Computed values

| formula | space group | case | experiment | theory | remark | surface energy σ [J/m²] |
|---|---|---|---|---|---|---|
| Ag (11-20) | R-3m, No. 166 | film 5.7 angstroms in thickness | Ag (Fm-3m): mean surface energy 1.14 J/m² | DFT-LDA | doubtful: it includes the strain energy of another functional's geometry | 1.50 |
| cubic ZrN (001) | - | film 11.5 angstroms in thickness | - | RPBE | - | 1.31 |
| eta-AuSn$_{4}$ (001) | Ccce, No. 68 | film 9.8 angstroms in thickness | - | DFT (PBE) | doubtful: it includes the strain energy of another functional's geometry | 0.37 |
| Al3AsSb2 | Imm2 | (010) surface, 12.7 Å film | - | DFT (PBEsol) | doubtful: it includes the strain energy of another functional's geometry | 0.60 |
| Bi$_{2}$O$_{2}$Se (100) | I4/mmm, No. 139 | film 5.9 angstroms in thickness | - | PET-MAD-S 1.6 (machine-learned potential) | - | 0.88 |
| Sr$_{4}$Bi$_{2}$O (100) | I4/mmm, No. 139 | film 7.6 angstroms in thickness | - | MACE-MPA-0+D3(BJ) (machine-learned potential) | - | 0.82 |
| HfN (10-10) | P6$_{3}$/mmc, No. 194 | film 5.5 angstroms in thickness | - | DFT-LDA | doubtful: it includes the strain energy of another functional's geometry | 2.44 |
| ZrNi$_{4}$As$_{2}$ (001) | P4$_{2}$/mnm, No. 136 | film 7.4 angstroms in thickness | - | r2SCAN meta-GGA | doubtful: it includes the strain energy of another functional's geometry | 1.74 |
| MoP2 | C2/m | (100) surface, 11.1 Å film | - | DFT (PBE) | - | 1.46 |
| CoFe (100) | Cmmm, No. 65 | film 8.4 angstroms in thickness | - | PBE+rVV10L | doubtful: it includes the strain energy of another functional's geometry | 2.87 |
| C14 SrMg2 | P63/mmc | (10-10) surface, 16.7 Å film | - | DFT (PBE) | doubtful: it includes the strain energy of another functional's geometry | 0.51 |
| ZrP2 | Pnma | (010) surface, 7.0 Å film | - | DFT (PBE) | - | 1.36 |
| AgCuIn$_{4}$ (100) | I422, No. 97 | film 13.5 angstroms in thickness | - | r2SCAN meta-GGA | - | 0.58 |
| PdAu (110) | Pm-3m, No. 221 | film 11.4 angstroms in thickness | - | DFT (PBE) | - | 1.13 |
| Cd$_{2}$Zn$_{3}$S$_{5}$ (11-20) | R3m, No. 160 | film 6.0 angstroms in thickness | - | PET-OMat-S (machine-learned potential) | - | 0.35 |
| YSc$_{2}$N$_{3}$ (001) | Cmcm, No. 63 | film 7.0 angstroms in thickness | - | MACE-MPA-0 (machine-learned potential) | - | 1.14 |